First-principles data

Within evGW0@r²SCAN, Al<sub>2</sub>GaAs<sub>3</sub> (space group I-4m2) is found to have a calculated band gap of 1.7 eV.
Na2K3Br5 (space group C2/m) was studied in HSE12s, where its calculated band gap equals 5.5 eV.
AlAuS<sub>2</sub> (space group I4/mcm) was studied in HSE06, where its calculated band gap equals 0.0 eV.
TlAsF4 (space group C2) was studied in vdW-DF3-opt2, where its calculated band gap equals 4.4 eV.
Measurements on unstrained Ta2Si (I4/mcm) find a band gap of 0 eV (metallic, no gap). Within HSE06, Ta<sub>2</sub>Si (space group I4/mcm) ((001) plane strained biaxially by +3%) is found to have a calculated band gap of 0.0 eV.
Within N12-SX, Al<sub>3</sub>GaP<sub>3</sub>N (space group Amm2) is found to have a calculated band gap of 0.5 eV.
In<sub>2</sub>Zn<sub>2</sub>CdO<sub>6</sub> (space group R3m) was studied in HSE06, where its calculated band gap equals 2.1 eV.
Within HISS, CdIr2Sn2 (space group P-3m1) (+3% biaxial strain in the (0001) plane) is found to have a calculated band gap of 0.0 eV.
W<sub>2</sub>ZrS<sub>5</sub>Se (space group Cm) was studied in GGA-PBEsol, where its calculated band gap equals 0.0 eV.
Experiment gives unstrained C (graphite, P63/mmc) a band gap of 0.0 eV (0 K). graphite (C) (space group P6<sub>3</sub>/mmc) (under uniaxial strain of -1% in the [1-100] direction) was studied in HSE06, where its calculated band gap equals 0.0 eV.
Within HSE06, Ca2Au2PBi (space group P3m1) (at 4 GPa) is found to have a calculated band gap of 0.0 eV.
Within LDA, Ru<sub>2</sub>MoZr<sub>3</sub> (space group P4/mmm) is found to have a calculated band gap of 0.0 eV.
spinel Ti<sub>2</sub>MgO<sub>4</sub> (under uniaxial strain of +1% in the [001] direction) was studied in LDA, where its calculated band gap equals 0.0 eV.
In experiments on unstrained HgO (montroydite, Pnma), the band gap is 1.9 eV. HgO (space group P6<sub>3</sub>mc) (using the CdO cell parameters) was studied in HSE06, where its calculated band gap equals 0.0 eV.
cubic Ti<sub>2</sub>C was studied in LAK, where its calculated band gap equals 0.0 eV.
Within vdW-DF2, RhRuLaAs<sub>2</sub> (space group I-4m2) is found to have a calculated band gap of 0.0 eV.
Within r²SCAN, AgCoSc<sub>2</sub> (space group P4/mmm) (under an applied pressure of 3 GPa) is found to have a calculated band gap of 0.0 eV.
Within HSE06, HfTiMoCu (space group P4mm) (on the lattice of HfTiMoPd) is found to have a calculated band gap of 0.0 eV.
Within DSH, ZnN<sub>6</sub> (space group C2) (-2.4% (001) biaxial strain, out-of-plane dimension fixed) is found to have a calculated band gap of 6.6 eV.
V2Pt3Pd (space group Pmm2) was studied in GGA-PBEsol, where its calculated band gap equals 0.0 eV.
Within HISS+SOC, SrIrGe2 (space group R-3m) (on the lattice of SrNiGe2) is found to have a calculated band gap of 0.0 eV.
Ag<sub>3</sub>AuHf<sub>2</sub> (space group P4mm) was studied in r²SCAN+rVV10, where its calculated band gap equals 0.0 eV.
Fe<sub>2</sub>SrS<sub>4</sub> (space group I4/m) (using the BaFe<sub>2</sub>S<sub>4</sub> cell parameters) was studied in r²SCAN, where its calculated band gap equals 1.3 eV.
TiCr2 (space group Fd-3m) (+3.38% shear strain between [001] and [110]) was studied in HSE06, where its calculated band gap equals 0.0 eV.
Within GW (G0W0 from r²SCAN), YSeO<sub>3</sub>F (space group P2<sub>1</sub>/m) (under uniaxial strain of +0.75% in the [100] direction) is found to have a calculated band gap of 6.6 eV.
Within HSE06, Sb<sub>4</sub>AlNAs<sub>4</sub> (space group I-4) (under uniaxial strain of -0.5% in the [110] direction) (remark: doubtful) is found to have a calculated band gap of 0.3 eV.
Within optB88-vdW, ordered Al<sub>0.75</sub>Ga<sub>0.25</sub>Sb<sub>0.75</sub>P<sub>0.25</sub> (space group R3m) is found to have a calculated band gap of 0.3 eV.
Within BLYP, SnSi<sub>6</sub>C (space group P-42m) (+2.4% (001) biaxial strain, out-of-plane dimension fixed) is found to have a calculated band gap of 0.0 eV.
Within HSE06+D3(BJ), Sn2S2SeTe (space group P3m1) (+0.5% uniaxial strain along [1-100]) is found to have a calculated band gap of 0.0 eV.
ordered Mo<sub>0.75</sub>W<sub>0.25</sub>O<sub>3</sub> (space group P1) ((001) plane strained biaxially by +1.5%) was studied in HISS+SOC, where its calculated band gap equals 3.4 eV.
ordered Cs<sub>0.5</sub>K<sub>0.5</sub>HCl<sub>2</sub> (space group I422) was studied in HSE06, where its calculated band gap equals 6.5 eV.
Within sX-LDA, AgPbBr3 (space group Pm) (+2.4% biaxial strain in the (001) plane) is found to have a calculated band gap of 3.3 eV.